Q: What does r²SCAN give for Mn2PtAuSb2 (R3m)?
A: The atomic volume is 21 Å^3/atom.

Q: What does r²SCAN give for ZnGa5Al2 (P-1)?
A: The Zn 3d projected DOS at the Fermi level (states/eV per Zn atom) is 0.012, the Ga 4s projected DOS at the Fermi level (states/eV per Ga atom) is 0.11, the Ga 4p projected DOS at the Fermi level (states/eV per Ga atom) is 0.23 and the Al 3p projected DOS at the Fermi level (states/eV per Al atom) is 0.19.

Q: What does r2SCAN+rVV10 give for monoclinic Pt<sub>2</sub>VSe<sub>3</sub> (P2<sub>1</sub>/m)?
A: The atomic volume is 21 Å^3/atom.

Q: What does r²SCAN give for orthorhombic Ca<sub>6</sub>RuN<sub>5</sub> (Cmcm)?
A: The m<sub>e</sub>* along c is 1.9 mₑ, the effective electron mass in the a direction is 2.2 mₑ and the electron mass parallel to the b-axis is 45 mₑ.

Task: estimate the r²SCAN result for tetragonal LaRuIrSi<sub>2</sub> (I-4m2).
Answer: ε<sub>2</sub>^inter(0.5 eV) 21, ε<sub>2</sub>^inter(0.75 eV) 24, ε<sub>2</sub>^inter(1 eV) 21, ε<sub>2</sub>^inter(1.25 eV) 12, ε<sub>2</sub>^inter(1.5 eV) 12 and ε<sub>2</sub>^inter(2 eV) 15

Q: What does r2SCAN+rVV10 shifted to the HSE06 gap give for tetragonal Rb<sub>4</sub>Sn<sub>3</sub>Cl<sub>10</sub> (I4/mmm)?
A: The long-wavelength refractive index is 2.08, the high-frequency dielectric constant ε<sub>∞</sub> is 4.34, the index of refraction at 589 nm is 2.33, the birefringence in the long-wavelength limit is 0.166, the Δn(589 nm) is 0.116 and the optical absorption edge at 1 μm⁻¹ (direct transitions only) is 1.49 eV.

Q: What does r²SCAN give for monoclinic Cu<sub>2</sub>Ga<sub>2</sub>TeSe<sub>3</sub> (C2)?
A: The mean Bader charge on copper atoms is 0.37 e, the mean Bader charge on gallium atoms is 0.96 e, the mean Bader charge on tellurium atoms is -0.44 e and the mean Bader charge on selenium atoms is -0.74 e.

Q: What does r²SCAN give for hexagonal BaPd<sub>6</sub>In<sub>4</sub> (P-6m2)?
A: The volume-normalised absorption cross-section of a small spherical particle in water over 400–700 nm is 23 μm²/μm³ and the volume-normalised absorption cross-section of a small spherical particle in water over 700–1350 nm is 5.2 μm²/μm³.